{"compound": "hafnium chromium silicide Hf2Cr3Si", "space_group": "P6_3/mmc", "method": "r2SCAN meta-GGA", "density [g/cm3]": 9.98, "energy relative to competing phases [meV/atom]": 171, "cohesive energy per atom [eV atom⁻¹]": 4.87, "total DOS at the Fermi energy [per eV per atom]": 0.81}
{"compound": "LaHg2", "space_group": "P6/mmm", "method": "rev-vdW-DF2", "density [g/cm3]": 11.51, "energy relative to competing phases [meV/atom]": -17, "total DOS at the Fermi energy [per eV per atom]": 0.75}
{"compound": "CaTeO3", "space_group": "P2_1", "method": "r²SCAN+rVV10", "density [g/cm3]": 4.33, "energy relative to competing phases [meV/atom]": 21, "cohesive energy per atom [eV atom⁻¹]": 4.82}
{"compound": "KCaF3", "space_group": "Pnma", "method": "r2SCAN meta-GGA", "density [g/cm3]": 2.74, "energy relative to competing phases [meV/atom]": 0, "cohesive energy per atom [eV atom⁻¹]": 4.82, "experiment": "KCaF3 (Pnma): density 2.67 g/cm³ (single crystal, laser host, lightly Yb-doped)"}
{"compound": "scandium nickel gallium germanide Sc2NiGaGe5", "space_group": "Amm2", "method": "r2SCAN meta-GGA", "density [g/cm3]": 6.11, "energy relative to competing phases [meV/atom]": 60, "cohesive energy per atom [eV atom⁻¹]": 4.33, "total DOS at the Fermi energy [per eV per atom]": 0.36}
{"compound": "Tc2Si", "space_group": "I4/mmm", "method": "r2SCAN meta-GGA", "density [g/cm3]": 9.41, "energy relative to competing phases [meV/atom]": -47, "cohesive energy per atom [eV atom⁻¹]": 6.16, "total DOS at the Fermi energy [per eV per atom]": 0.46}
{"compound": "antifluorite Rh2As", "method": "r2SCAN meta-GGA", "density [g/cm3]": 10.11, "energy relative to competing phases [meV/atom]": -120, "cohesive energy per atom [eV atom⁻¹]": 5.10, "total DOS at the Fermi energy [per eV per atom]": 0.34}
{"compound": "strontium gallium oxide Sr3Ga2O6", "space_group": "I4/mmm", "method": "r2SCAN meta-GGA", "density [g/cm3]": 5.53, "energy relative to competing phases [meV/atom]": 16, "cohesive energy per atom [eV atom⁻¹]": 5.20}
{"compound": "calcium rhodium germanide Ca3Rh4Ge4", "space_group": "Immm", "method": "r2SCAN meta-GGA", "density [g/cm3]": 6.37, "energy relative to competing phases [meV/atom]": 54, "cohesive energy per atom [eV atom⁻¹]": 4.75, "total DOS at the Fermi energy [per eV per atom]": 0.41}
{"compound": "bismuth nickel indium oxide BiNi2InO6", "space_group": "R3", "method": "r²SCAN+U", "density [g/cm3]": 7.70, "energy relative to competing phases [meV/atom]": -2}
{"compound": "Cu2GeTeS2", "space_group": "Imm2", "method": "r2SCAN meta-GGA", "density [g/cm3]": 5.19, "energy relative to competing phases [meV/atom]": 25, "cohesive energy per atom [eV atom⁻¹]": 3.61}
{"compound": "CuHgInTe3", "space_group": "Cm", "method": "r2SCAN meta-GGA", "density [g/cm3]": 6.59, "energy relative to competing phases [meV/atom]": 4, "cohesive energy per atom [eV atom⁻¹]": 2.57, "total DOS at the Fermi energy [per eV per atom]": 0.00}
{"compound": "calcium iridium boride Ca2IrB", "space_group": "R3m", "method": "optB86b-vdW", "density [g/cm3]": 5.29, "energy relative to competing phases [meV/atom]": 36, "total DOS at the Fermi energy [per eV per atom]": 0.58}
{"compound": "Cs6RbP", "space_group": "C2/c", "method": "r2SCAN meta-GGA", "density [g/cm3]": 1.94, "energy relative to competing phases [meV/atom]": 16, "cohesive energy per atom [eV atom⁻¹]": 1.17, "total DOS at the Fermi energy [per eV per atom]": 0.63}
{"compound": "ScAlCO", "space_group": "P6_3mc", "method": "r2SCAN meta-GGA", "density [g/cm3]": 3.58, "energy relative to competing phases [meV/atom]": -36, "cohesive energy per atom [eV atom⁻¹]": 6.45}
{"compound": "yttrium platinum silicide Y2PtSi", "space_group": "Amm2", "method": "r2SCAN meta-GGA", "density [g/cm3]": 7.46, "energy relative to competing phases [meV/atom]": 5, "cohesive energy per atom [eV atom⁻¹]": 5.77, "total DOS at the Fermi energy [per eV per atom]": 0.54}
{"compound": "Sc4SiTe3", "space_group": "P6_3/mmc", "method": "r²SCAN+rVV10", "density [g/cm3]": 5.08, "energy relative to competing phases [meV/atom]": 12, "cohesive energy per atom [eV atom⁻¹]": 4.89, "total DOS at the Fermi energy [per eV per atom]": 0.43}
{"compound": "Sr2FeAlPO3", "space_group": "P4/nmm", "method": "r2SCAN meta-GGA", "density [g/cm3]": 4.92, "energy relative to competing phases [meV/atom]": -10, "cohesive energy per atom [eV atom⁻¹]": 5.43, "total DOS at the Fermi energy [per eV per atom]": 0.04}
{"compound": "Hg3BeSe4", "space_group": "P-43m", "method": "r²SCAN+rVV10", "density [g/cm3]": 7.55, "cohesive energy per atom [eV atom⁻¹]": 2.47}
{"compound": "AlVSe2O8", "space_group": "P2_1/c", "method": "r²SCAN+U+rVV10", "density [g/cm3]": 4.08, "energy relative to competing phases [meV/atom]": 22}
{"compound": "Ti2PTe2", "space_group": "R-3m", "method": "r²SCAN+rVV10", "density [g/cm3]": 5.73, "energy relative to competing phases [meV/atom]": -12, "cohesive energy per atom [eV atom⁻¹]": 4.72, "total DOS at the Fermi energy [per eV per atom]": 0.40}
{"compound": "copper magnesium oxide CuMg5O6", "space_group": "C2/m", "method": "r²SCAN+U", "density [g/cm3]": 4.16, "energy relative to competing phases [meV/atom]": 30}
{"compound": "HgZnSeS", "space_group": "R3m", "method": "r2SCAN meta-GGA", "density [g/cm3]": 6.44, "energy relative to competing phases [meV/atom]": 77, "cohesive energy per atom [eV atom⁻¹]": 2.40}
{"compound": "dysprosium yttrium tantalum oxide Dy2YTaO7", "space_group": "Cmcm", "method": "HSE06 hybrid DFT", "density [g/cm3]": 8.13, "energy relative to competing phases [meV/atom]": 5}
{"compound": "titanium tin oxide Ti2Sn3O10", "space_group": "Cmm2", "method": "r²SCAN+rVV10", "density [g/cm3]": 5.97, "energy relative to competing phases [meV/atom]": 30, "cohesive energy per atom [eV atom⁻¹]": 5.74}
{"compound": "Tl2SnAs2Se6", "space_group": "P-3", "method": "r²SCAN+rVV10", "density [g/cm3]": 6.14, "energy relative to competing phases [meV/atom]": -13, "cohesive energy per atom [eV atom⁻¹]": 3.10}
{"compound": "indium telluride In2Te5", "space_group": "C2/m", "method": "r²SCAN+rVV10", "density [g/cm3]": 5.94, "energy relative to competing phases [meV/atom]": -6, "cohesive energy per atom [eV atom⁻¹]": 2.85}
{"compound": "indium zirconium telluride InZr2Te4", "space_group": "P2/m", "method": "DFT (PBEsol)", "density [g/cm3]": 6.02, "energy relative to competing phases [meV/atom]": 31, "total DOS at the Fermi energy [per eV per atom]": 0.44}
{"compound": "vanadium nitride V8N", "space_group": "P4_2/mnm", "method": "r2SCAN meta-GGA", "density [g/cm3]": 6.29, "energy relative to competing phases [meV/atom]": -13, "cohesive energy per atom [eV atom⁻¹]": 5.05, "total DOS at the Fermi energy [per eV per atom]": 0.96}
{"compound": "spinel CdAl2O4", "space_group": "Fd-3m", "method": "r2SCAN meta-GGA", "density [g/cm3]": 5.22, "energy relative to competing phases [meV/atom]": 28, "cohesive energy per atom [eV atom⁻¹]": 5.49}
{"compound": "gadolinium hafnium boride GdHfB4", "space_group": "P6/mmm", "method": "r2SCAN meta-GGA", "density [g/cm3]": 9.48, "energy relative to competing phases [meV/atom]": 10, "cohesive energy per atom [eV atom⁻¹]": 6.67, "total DOS at the Fermi energy [per eV per atom]": 0.19}
{"compound": "magnesium chromium selenide MgCr2Se4", "space_group": "C2/m", "method": "r2SCAN meta-GGA", "density [g/cm3]": 5.04, "energy relative to competing phases [meV/atom]": 14, "cohesive energy per atom [eV atom⁻¹]": 3.70}